Computed values

With HSE06, we obtain for WV2(10-10) surface [P-3m1, No. 164] (14.7 Å film) (remark: doubtful: it includes the strain energy of another functional's geometry) a surface energy per unit area of 3.15 J m⁻².
With PBEsol, we obtain for Hf2Mn3Ge4 [Fmmm] an average volume per atom of 14.8 Å³/atom.
With PBEsol, we obtain for Zn on the Co site (next to 9 Co and 3 Rh) in AgCo2Rh [P3m1, No. 156] (1 in 18) a DOS within ~0.4 eV of EF of 0.964 states/eV per atom, a spin polarization P close to the Fermi level of -31.73 %, a net spin magnetisation per cell of 33.06 Bohr magnetons and a largest atomic spin magnetic moment of 1.819 Bohr magnetons.
With LDA, we obtain for C14 Laves phase Ag2K(10-10) surface (5.0 Å film) (remark: doubtful: it includes the strain energy of another functional's geometry) a surface energy per unit area of 0.64 J m⁻².
Calculations on the (110) surface of Ta3Mn [P4/mmm] (4.4 Å film) with PBEsol yield a DOS within ~0.2 eV of EF of 1.468 states/eV per atom.
Calculations on Te substituting for As (next to 1 Al and 3 Ga) in Ga2Al4N3As3 [P3m1] (1 in 9) with HSE12s yield a DOS within ~0.4 eV of EF of 0.094 states/eV per atom.
With OFR2, we obtain for a neutral vacancy on the Se sublattice (site 5 of 5) in Zn6MgSe5Te2 [R3m, No. 160] (42-atom cell, from the pure elements) (remark: doubtful: it includes the strain energy of another functional's geometry) an E_form of 4.01 eV.
With vdW-DF2, we obtain for SnPtMg2 [P4/mmm, No. 123] a softest optical mode frequency at q = 0 (negative if unstable) of 25.50 cm^-1.
Calculations on Li on the Ga site (5-fold site) in Al4Ga3ZnBa2 [C222, No. 21] (1 in 9) with HSE06 yield a DOS within ~0.4 eV of EF of 0.289 states/eV per atom.
With HSE06, we obtain for ordered In0.5Ga0.5As0.25Sb0.75(11-20) surface [P3m1, No. 156] (6.6 Å film) a theoretical electronic band gap of 1.11 eV.
Calculations on the (11-20) surface of TaAs [P63/mmc] (10.0 Å film) with r²SCAN+D3(BJ)-ATM yield a surface energy per unit area of 1.96 J m⁻².
Calculations on Sr on the La site (next to 8 La, 2 Ru and 2 Sn) in SnRuLa4 [C2/c, No. 15] (1 in 16) with HISS (remark: doubtful: the cells may differ in a second way, such as a distortion that only some of them made, so their differences needn't come from the stated change) yield a DOS within ~0.4 eV of EF of 0.693 states/eV per atom.